monoclinic hafnium oxide (P21/c), Co dopant on a Hf site, charge +2, spin 3/2, about C1 symmetry, nucleus: O with 1 Co at 1.90 Å and 3 Hf at 2.17 to 2.29 Å, 1.9 Å from the atom with the most spin by HSE06 (remark: a lower, rearranged state exists; the ground state is unsure) -> Fermi contact hyperfine coupling a_iso of ¹⁷O 2.94 MHz, electron–nuclear dipolar coupling constant T for ¹⁷O (A∥ = A_iso + 2T) 3.56 MHz, ¹⁷O CQ -6.33 MHz, EFG asymmetry parameter η 0.13, Voronoi atomic spin population ρ -0.073 electrons, s contribution to the site's PAW-sphere spin magnetisation -0.002 electrons
reaction CH* → C* + H* on Mo/N-terminated β-Mo2N(001) by RPBE//rev-vdW-DF2 -> barrier height from the adsorbed reactant to the transition state 0.61 eV
bare TiN(100) versus amorphous SiO2 with 4.1 OH per nm², initial uptake of HfCl4 after the inhibitor (dimethylamino)trimethylsilane (100 Pa; a full layer wherever it stays), precursor at 10 Pa by transition-state theory on r2SCAN+rVV10 (no better than guessing on published processes) (remark: this method missed its lab check on sticking probabilities; first steps on ideal surfaces, not a film's selectivity; one patch of a glass that a learned potential made; the slab has a lower form; this approach missed its lab check on selectivity; uptake on SiO2 may be too high; uptake on TiN(100) may be too high) -> log10(rate on TiN(100) / rate on SiO2) at 150 °C 13.7, log10(rate on TiN(100) / rate on SiO2) at 250 °C 12.0
second transition state in the aqueous cleavage of the Si-O bond of SiF2-O in the ring SiF2O(SiH2O)4 (a cluster model of SiO2) by HF2⁻, 3 further explicit waters, etchant at 1 mol/L, associative path; at this point: Si-F forms and H transfer by B3LYP-D4/C-PCM -> interatomic distance r(Si-O) for the bond to the departing group 1.685 angstrom, unsigned wavenumber of the imaginary mode 161 cm-1, internuclear distance of the nascent Si–F bond 2.280 angstrom, angle between the incoming and leaving groups at the reaction center 178 deg
O vacancy occupied by a single H atom in amorphous In-Ga-Zn-O (In:Ga:Zn = 3:2:1) by HSE06 (relaxed in HSE06) (remark: a learned potential made the glass; not checked against measurements; the RPA puts such levels lower in energy; leaves out sites that trap nothing; some of its traps are shallow in r2SCAN, and may ionise in a larger cell) -> standard deviation among sites of the thermodynamic charge transition level (+1/-1) 0.16 eV, site-to-site standard deviation of the +1/-1 thermodynamic transition level, allowing any energy-lowering hop in each charge state 0.15 eV
CCN adsorbate on Ru(10-15) by rev-vdW-DF2 -> q_Bader(ads) -1.01 e, adsorption-induced work function shift Δφ for a surface area of 1.35 nm² per adsorbate 0.14 eV, largest harmonic frequency of the adsorbed species 1758 cm-1
gas-phase reaction Al(thd)3 → Al(thd)2 + thd, thd: 2,2,6,6-tetramethyl-3,5-heptanedionato by a collision-limit estimate on r2SCAN-D4//PBE0-D3(BJ) (remark: not checked against measurements; the program warned about an electronic state) -> upper bound on log10(k∞/s⁻¹) at 200 °C -24.9, upper bound on log10(k∞/s⁻¹) at 300 °C -16.6, upper bound on log10(k∞/s⁻¹) at 400 °C -10.8
otherwise H-passivated 4H-SiC(000-1), reaction CH3* → CH2* + H* (decomposition of an adsorbed fragment; the group's H moves to a surface C atom that is two bonds from its site) at two neighbouring top atoms (C-CH3 and bare C), 0.98 nm² cell by rev-vdW-DF2//r2SCAN+rVV10 (remark: r2SCAN+rVV10 missed its lab check on barriers) -> E_act 1.21 eV, reverse barrier 1.35 eV
vacuum-separated ZrO2 (101) slab containing 8 cation planes and constructed from the non-centrosymmetric orthorhombic structure (space group Pca2_1), polar axis c, with 3 H2O taken up on each face per 37 Å² cell by r2SCAN+rVV10 (remark: not checked against measurements; it may have no barrier to the lower form; only metastable) -> CN_eff (cation layer 7 from the polarization's positive face) 6.7, CN_eff (cation layer 8 from the polarization's positive face) 6.3
transition state for diffusion of N into the stepped Mo(321) surface, 1.8 N atoms/nm², between its most stable site on the surface and that up to 2.15 Å deep by rev-vdW-DF2 -> lower of the two N vibrational frequencies perpendicular to the path (host atoms fixed) 553 cm-1, frequency ν of the stiffer of the two N vibrations perpendicular to the diffusion path, host held fixed 665 cm-1
non-crystalline In–Ga–Zn oxide with [In]:[Ga]:[Zn] = 1:1:2, Ga atom (bonded to 4 O; 4.00 Å from the defect) at an O vacancy holding two H (charge 0; as two H on metals; the missing O was bonded to 3 In and 1 Zn; nearest metals In at 2.1 Å, Zn at 2.3 Å, In at 2.5 Å, In at 2.6 Å and Zn at 3.4 Å) by HSE06 on r2SCAN geometries (remark: such values missed their lab check; a learned potential made the glass; includes a lasting rearrangement of the glass) -> ⁷¹Ga C_Q 15.5 MHz
gas-phase ion-pair formation e⁻ + GaMe(SMe) → GaMe⁺ + SMe⁻ + e⁻ by PBE0-D3(BJ)//ωB97X-D3(BJ) (remark: not checked against measurements) -> thermochemical threshold at 0 K 7.92 eV
electron-induced heterolytic cleavage BOI → BO⁻ + I⁺ in the gas phase by PBE0-D3(BJ)//ωB97X-D3(BJ) (remark: not checked against measurements) -> thermochemical threshold at 0 K 11.61 eV
[Co(C7H6N2)(H2O)5]²⁺ in aqueous solution, octahedral, quartet, ligand bound by 1 ring N, protonated at ring N; ligand, in any protonation state: benzimidazole by ωB97M-V/SMD//B3LYP-D4 with no outer waters -> Co–ligand Wiberg bond order (ring N donor) 0.23, Co–Ow Wiberg bond index (min) 0.15, largest Co–O(water) Wiberg bond index 0.16
the first transition state in the aqueous cleavage of the Si-N bond of SiF3-NH2 (a cluster model of silicon nitride) by OH⁻, 3 further explicit waters, etchant at 1 mol/L, associative path; at this point: Si-O forms by B3LYP-D4/C-PCM -> interatomic distance r(Si-N) for the bond to the departing group 1.651 angstrom, unsigned wavenumber of the imaginary mode 72 cm-1, internuclear distance of the nascent Si–O bond 3.152 angstrom, angle between the incoming and leaving groups at the reaction center 84 deg
interstitial H in amorphous InGaZnO4 of low density (5.53 g/cm³), 168-atom sample no. 2 by DD-PBE0 (remark: a learned potential made the glass; not checked against measurements) -> (+1/-1) CTL below the CBM (minimum-energy site for each charge, hydridic H only at -1) -0.42 eV, (+1/-1) charge transition level below the conduction band minimum, between the most stable site of each charge state -0.15 eV
gaseous Ge(OEt)3, name: triethoxogermanium by binary-encounter-Bethe (BEB) theory on Hartree-Fock orbitals with an ωB97M-V threshold (remark: not checked against measurements) -> k_ion (Maxwellian electrons, kBT = 2 eV) 3.7e-16 m³/s, k_ion (Maxwellian electrons, kBT = 3 eV) 3.2e-15 m³/s, k_ion (Maxwellian electrons, kBT = 5 eV) 2.3e-14 m³/s, k_ion (Maxwellian electrons, kBT = 10 eV) 1.4e-13 m³/s
the gas-phase dissociative ionization e⁻ + AlMeBr → AlBr⁺ + CH3 + 2 e⁻ by ωB97M-V//ωB97X-D3(BJ) (remark: not checked against measurements) -> thermochemical threshold at 0 K 10.44 eV
amorphous Ga-Zn-O with Ga:Zn = 1:1, Zn atom (bonded to 4 O; 3.65 Å from the defect) (the higher in shift of 2 such) at an O vacancy holding two H (charge +2; as one H on metal and a hydroxyl; the missing O was bonded to 2 Ga and 2 Zn; nearest metals Ga at 1.8 Å, Zn at 2.6 Å, Zn at 2.9 Å, Ga at 3.0 Å and Zn at 3.1 Å) by r2SCAN (remark: not checked against measurements; a learned potential made the glass; without the cell's charged background, about 0.2 eV higher per unit of positive charge; with the core hole its sign may differ) -> initial-state contribution to the Zn 1s binding energy shift from the average over Zn atoms in the defect-free film 0.14 eV, initial-state chemical shift of the Zn 1s XPS binding energy from the same atom's defect-free value -0.08 eV
Sr-substituted m-phase HfO2 (P21/c) with a Sr cation fraction of 6.25% and a compensating O-vacancy fraction of 3.12%, clamped to the polar phase's (111) plane at 0% biaxial strain, in its own lowest orientation, one quasi-random Hf30Sr2O62 cell by r2SCAN+rVV10 (remark: the monoclinic phase is strongly distorted) -> average AIM (Bader) charge of Sr 1.60 e, average AIM (Bader) charge of Hf 2.72 e, average AIM (Bader) charge of O -1.37 e
gas-phase ion-pair formation e⁻ + dmap → CH2NMe2⁻ + MeCHO⁺ + e⁻, parent molecule: 1-dimethylamino-2-propoxyl radical by B2GP-PLYP-D3(BJ)//ωB97X-D3(BJ) (remark: not checked against measurements) -> thermochemical threshold at 0 K 10.36 eV
HCO* → CH* + O* on Al/Ni-terminated NiAl(110) by RPBE//rev-vdW-DF2 (remark: not checked against measurements) -> reaction energy for separately adsorbed reactants and products -0.80 eV
gas-phase dissociative electron attachment e⁻ + TaCl5(py) → TaCl4(py)⁻ + Cl, py: pyridine by r2SCAN-D4//ωB97X-D3(BJ) (remark: not checked against measurements) -> thermochemical threshold at 0 K 2.02 eV
loss of one Cl atom from adsorbed AlH(CH3)2Cl to the surface, forming AlH(CH3)2* and Cl*, on Al-terminated CuAl2(001) (θ phase) by rev-vdW-DF2 (remark: this method puts whole depositions too far uphill; an adsorbate has partly split) -> reaction energy for separately adsorbed reactants and products 0.10 eV